Simulation summary

We ran PBE0-D3(BJ)//ωB97X-D3(BJ) on the gas-phase dissociative ionization e⁻ + Ru(EtCp)Et(CO) → RuEt(CO) + EtCp⁺ + 2 e⁻ (remark: not checked against measurements; a ground state's spin is unsure) and found that its thermochemical threshold energy at 0 K is 11.82 eV.

When an In atom (bonded to 4 O at 2.01 to 2.19 Å) in a-In–Ga–Zn–O with cation ratio In:Ga:Zn = 2:1:1 (quenched structure 7, no defects) is calculated with LAK on r2SCAN geometries (remark: such values missed their lab check, which had only other elements; a learned potential made the glass), the quadrupole coupling C_Q of ¹¹⁵In is 344 MHz.

We ran r2SCAN+rVV10 on ferroelectric orthorhombic (Pca2_1) Hf<sub>0.5</sub>Zr<sub>0.5</sub>O<sub>2</sub>(001) sandwiched between short-circuited Cu(001) electrodes (8 cation planes thick, ordered alloy, fcc Cu strained to fit the film, abrupt single-domain model, polarization counted from cubic fluorite, at the interface that the polarization points away from) (remark: not checked against measurements) and found that its areal density of contacts from the film's Hf to the electrode's Cu is 7.6 per nm², its shortest length of contacts from the film's Hf to the electrode's Cu is 3.05 Å and its mean length of contacts from the film's Hf to the electrode's Cu is 3.06 Å.

We ran HSE06 ΔSCF on r2SCAN+rVV10 geometries on a surface O atom (bonded to 2 Hf, and to Hf of the adsorbate; 0.7 Å below the adsorbate-free surface's top heavy atom) beside the adsorbed product of the step (O)2Hf(C5H5)(NMe2)* + H2O → (O)2Hf(C5H5)(OH)* + HNMe2 (earlier: HfCp(NMe2)3 binds at O-H and loses NMe2 as HNMe2, then the grafted group loses NMe2 as HNMe2 to another O-H) on hydroxylated monoclinic HfO<sub>2</sub>(-111) surface (2.3 terminal OH/nm², 2.3 bridging OH/nm²) (areal coverage of 0.76 per square nanometer) (remark: its lab check passed, but had no case like this; the product may have lower forms) and found that its core-level O 1s binding energy (from the vacuum level of the adsorbate-free surface, calibrated to one measured line) is 535.10 eV and its core-level O 1s binding-energy shift (relative to the substrate's own line) is -0.09 eV.

We ran transition-state theory on rev-vdW-DF2//r2SCAN+rVV10 on the etch step *IrBr + *Br → IrBr2(g) (the Ir is an adatom, and takes Br from the terrace) on Ir(111) with 1.0 Br per nm² on its terrace (1.02 nm² cell) (remark: not checked against measurements; the products lie above the transition state; the saddle may be that of another motion) and found that its log10 of the rate constant of crossing the barrier in s⁻¹ (25 °C) is 8.0, its log10 of the rate constant of crossing the barrier in s⁻¹ (250 °C) is 9.9 and its log10 of the rate constant of crossing the barrier in s⁻¹ (600 °C) is 11.0.

When Cp adsorbed on Al-terminated θ-CuAl2(001) precovered with 10.9 Al per nm² (surface cell area 1.46 nm²) is calculated with r2SCAN+rVV10//rev-vdW-DF2 (remark: the same calculation in rev-vdW-DF2 missed its lab check on clean surfaces), the formation energy (against CH4(g) and H2(g)) is 5.55 eV and the change in adsorption energy from the clean surface (positive if weaker) is -0.20 eV.

We ran transition-state theory on ωB97M-V//r2SCAN+rVV10 on the reaction O-H* + Hf(MeCp)2Me(OMe) → O-Hf(MeCp)2Me* + MeOH (Hf(MeCp)2Me(OMe) = methoxo(methyl)bis(methylcyclopentadienyl)hafnium) at a full inhibitor layer of (dimethylamino)trimethylsilane (bound by SiMe3(NMe2) + H* → SiC3H9* + C2H7N; 2.8 per nm²), less one molecule per cell, on amorphous SiO2 with 4.1 OH per nm² (1.45 nm² cell, gas at 10 Pa) (remark: not checked against measurements; an unconfirmed saddle; one patch of a glass that a learned potential made; the slab has a lower form; with estimated vibrations) and found that its Arrhenius activation energy of the reaction from the adsorbed state (250 °C) is 0.65 eV, its log10 of the rate constant of the reaction from the adsorbed state in s⁻¹ (250 °C) is 4.5, its log10 of the reverse rate constant in s⁻¹ (250 °C) is 10.7 and its log10 of the reaction probability per collision (250 °C) is -4.7.

When Ag replacing a host Li atom at the 180° domain wall lying in the (11-20) plane of ferroelectric LiNbO<sub>3</sub> (R3c) (Y domain wall, defect in charge state 0 at fractional (0.25, 0.25, 0.25) of the non-polar rhombohedral parent cell, 82 Å² of wall area per defect) is calculated with HSE06 on r2SCAN+rVV10 geometries (remark: not checked against measurements), the barrier for the wall to step through the defect (easier direction) is 0.059 eV, the barrier for the wall to step through the defect (harder direction) is 0.146 eV, the highest overall climb for the wall to pass the defect (easier direction) is 0.300 eV, the highest overall climb for the wall to pass the defect (harder direction) is 0.302 eV and the barrier for the same area of wall without the defect is 0.219 eV.

We ran rev-vdW-DF2 on the CH<sub>3</sub>CHCHC/HfSi(210) adsorption system (Si-terminated surface, crystal axes chosen so that b < c < a) (remark: this method missed its lab check) and found that its formation energy (against CH4(g) and H2(g)) is 3.33 eV.

When the complex formed by nitrogen replacing oxygen and the gallium vacancy in monoclinic Ga<sub>2</sub>O<sub>3</sub> (charge +4, at a 4-fold site of Ga and a 4-fold site of O, C1 but nearly Cs symmetry, local vibrational mode: the highest of 3, mainly a stretch of O-N) is calculated with HSE06 at r2SCAN's lattice (remark: its lab check passed, but had no case like this), the harmonic wavenumber is 1496 cm-1.

When one impact of a neutral 14.3 eV Xe atom on Pt(111) without adsorbates (incidence angle 45° from the surface normal, impact parameters 1.17 and 1.94 Å to two top-layer Pt atoms, slab at 0 K, depth measured from the topmost host atom, positive inward) is calculated with r2SCAN molecular dynamics (remark: one trajectory, not a mean), the depth of the projectile (at 1.3 fs) is -4.23 Å, the depth of the projectile (at 16.5 fs) is -3.73 Å, the depth of the projectile (at 30.6 fs) is -3.27 Å, the depth of the projectile (at 44.8 fs) is -2.81 Å, the depth of the projectile (at 59.1 fs) is -2.35 Å and the depth of the projectile (at 74 fs) is -1.92 Å.

When SiF<sub>2</sub>N(CH<sub>3</sub>)<sub>2</sub>_ad → SiFN(CH<sub>3</sub>)<sub>2</sub>_ad + F_ad on PtSi (011) (Si-terminated, axes b < a < c) is calculated with rev-vdW-DF2 (remark: not checked against measurements), the reaction energy (each species adsorbed separately) is -0.11 eV.